DFT results

Formula	Symmetry	Theory	Atomic volume [Å³ per atom]
Cl8 Nb1 Sb1	#12	PBE+D3(BJ)	26.6